Within MACE-MPA-0 (machine-learned potential), TaSnSe2 (P-6m2, hexagonal) is found to have a volume of 24.1 Å³ per atom. Within r2SCAN meta-GGA, VMo (Pmmn, orthorhombic) is found to have a lattice constant a of 3.076 Å, a lattice constant b of 4.367 Å and a lattice constant c of 8.570 Å. Within HSE06 hybrid DFT, the CdO (101) surface (I4/mcm, tetragonal) (film thickness 8.0 Å) is found to have a surface energy of 0.66 J/m². In the lab, CdO (Fm-3m) shows a mean surface energy of 0.5 J/m² (rough surface enthalpy from heat of dissolution of powder, heat of solution calorimetry). Be on the Mg site in ordered Mg0.25Cd0.75S (P-4m2, tetragonal) (1/4 substitution) was studied in mBEEF, where its calculated widest gap near the Fermi level equals 2.276 eV and its calculated gap between filled and empty levels equals 2.276 eV. Cl on the F site in RbF2 (I4/mmm, tetragonal) (1/16 substitution) was studied in DFT (PBEsol), where its density of states within about 0.4 eV of the Fermi level equals 0.833 states/eV per atom. A neutral As antisite on the S site (next to 2 As and 1 In) in a sheet of InAsS3 (20-atom supercell, elemental reference states) was studied in mBEEF (remark: doubtful: it includes the strain energy of another functional's geometry), where its formation energy equals 1.16 eV. Within N12-SX, perovskite KFeF3 is found to have a largest spin moment on one atom of 3.720 μB. In experiments on it, the ordered moment is 4.4 μB (perovskite, for Fe, neutron diffraction). Within DFT (PBEsol), NbMoW12Al2 (C2/m) is found to have a density of states within about 0.4 eV of the Fermi level of 0.602 states/eV per atom, a shear modulus (Hill average) of 112.2 GPa, a Young's modulus (Hill average) of 296.5 GPa, a highest zone-centre vibration of the computed cell of 315.7 cm⁻¹, an energy of mixing from MoW6Al and NbW6Al in the R-3m structure of -0.142 meV/atom and a Poisson's ratio (Hill average) of 0.322. Ca4Mg2Co3Rh (C2) was studied in HSE06 hybrid DFT, where its calculated band gap equals 0.00 eV. Within DFT (PBEsol), Ag4Cu (P4/mmm, tetragonal) is found to have a density of states within about 0.4 eV of the Fermi level of 0.268 states/eV per atom. CsMgInAs2 (C2/m, monoclinic) was studied in DFT (PBEsol), where its formation energy equals -0.50 eV per atom. Within r2SCAN meta-GGA, a neutral Cd vacancy (site 2 of 3) in Cd3HgSe3Te (P3m1, trigonal) (32-atom supercell, elemental reference states) (remark: doubtful) is found to have a formation energy of 3.05 eV.